* orthorhombic W2C (010)/cubic InP (110) interface: r2SCAN+rVV10 (remark: this method failed a lab check: work of separation) work of separation 2.64 J/m2
* cubic TaN (100)/trigonal Si3N4 (10-10): r2SCAN+rVV10 with HSE06 band edges (remark: this method failed a lab check: a barrier's change between two metals on one substrate) electron injection barrier 3.56 eV, hole injection barrier 2.58 eV
* AlGaN2 (000-1) covered by TaRu: r2SCAN meta-GGA interfacial energy per unit area (γ_int) 0.79 J/m2
* Im-3m Ta(110) on Cmce P(010): r2SCAN+rVV10 shortest nearest-neighbour distance across the interface 2.44 angstrom, interface dipole 0.76 eV
* In (101)/NaCl (001) (rock salt structure): r2SCAN+rVV10 (remark: this method failed a lab check: a work of adhesion's change between two substrates) work of separation 0.25 J/m2, adhesion work (no more than twice the surface energy of the metal) 0.25 J/m2, equilibrium contact angle 121 °
* Sb (0001)/HfSi (111) (FeB structure): r2SCAN+rVV10 work of separation 0.95 J/m2, adhesion work (no more than twice the surface energy of the metal) 0.60 J/m2, equilibrium contact angle 0 °, metal–substrate distance 1.81 angstrom
* largely disordered Al3Pt on amorphous HfO2 with 7 O/nm² between them: r2SCAN meta-GGA (remark: a learned potential made the glass) vacuum WF of the gate electrode with the dielectric removed 4.614 eV
* Fddd TiGe2(111) on Cmc21 K2Se3(110): r2SCAN+rVV10 shortest nearest-neighbour distance across the interface 2.35 angstrom, interface dipole 0.51 eV
* MgS0.875Se0.125/GaP0.5Sb0.5 on Si0.03125Ge0.96875(110): HSE06 with spin–orbit coupling (remark: this method failed a lab check: barrier for electrons) ΔE_c (GaP0.5Sb0.5 relative to MgS0.875Se0.125) -0.406 eV
* tetragonal SnO (001)/tetragonal InGaP2 (100) [zincblende (110)] interface: r2SCAN+rVV10 work of separation 0.51 J/m2, shortest nearest-neighbour distance across the interface 2.94 angstrom, interface dipole -0.87 eV
* Ge (111) covered by YIn: r2SCAN with HSE06 band edges (remark: this method failed its lab check) electron injection barrier 0.45 eV, hole injection barrier 0.20 eV
* a-B0.6Al0.4O0.91N0.39 on a 4H-SiC substrate: dielectric-dependent PBE0 (remark: a learned potential made the glass) calculated dielectric film band gap (E_g) 6.550 eV
* amorphous Al0.5B0.5O0.33N0.78 on GaN: r2SCAN with hybrid band edges (remark: a learned potential made the glass) valence-edge offset (hole barrier) -0.454 eV
* AlAs (001) covered by Pd: r2SCAN meta-GGA interfacial energy per unit area (γ_int) -1.57 J/m2
* cubic CoSi2 (110)/tetragonal SrMoO4 (001) interface: r2SCAN+rVV10 shortest nearest-neighbour distance across the interface 1.72 angstrom, interface dipole 1.30 eV
* HfH2 on β-Ga2O3(010): r2SCAN meta-GGA interfacial energy per unit area (γ_int) -2.17 J/m2
* cubic HfB12 (110)/cubic Y2O3 (110): r2SCAN+rVV10 with HSE06 band edges (remark: this method failed a lab check: a barrier's change between two metals on one substrate) electron injection barrier 1.78 eV, hole injection barrier 3.90 eV
* Fm-3m Rh(111) on P-1 In4Sn3O12(001): r2SCAN+rVV10 (remark: this method failed a lab check: work of separation) work of separation 2.04 J/m2
* tetragonal AgGaSe2 (101)/β-SiB3 (100) interface: r2SCAN+rVV10 work of separation 2.38 J/m2, shortest nearest-neighbour distance across the interface 2.02 angstrom, interface dipole -0.08 eV
* ε-GaSe (0001)/cubic SrTiO3 (100) interface: r2SCAN+rVV10 work of separation 0.33 J/m2, shortest nearest-neighbour distance across the interface 3.16 angstrom, interface dipole -0.13 eV
* α-Ga2O3 (0001) covered by HfRu: r2SCAN with HSE06 band edges (remark: this method failed its lab check) electron injection barrier -0.21 eV, hole injection barrier 4.83 eV
* cubic Pd3Sn (111)/rhombohedral Al2O3 (0001) interface: r2SCAN+rVV10 shortest nearest-neighbour distance across the interface 2.59 angstrom, interface dipole 0.34 eV
* MAX-phase Ti2AlN (0001)/rhombohedral Bi (0001) interface: r2SCAN+rVV10 work of separation 1.72 J/m2, shortest nearest-neighbour distance across the interface 2.73 angstrom, work function of Ti2AlN minus that of Bi 0.75 eV
* R-3c Ga2O3(0001) on Im-3m W(111): r2SCAN+rVV10 (remark: an idealized interface; this method failed its lab check) inverse interface capacitance 1/C_i (ions frozen) -1.0 m²/F, extra SiO₂-equivalent thickness with electronic screening only -0.3 angstrom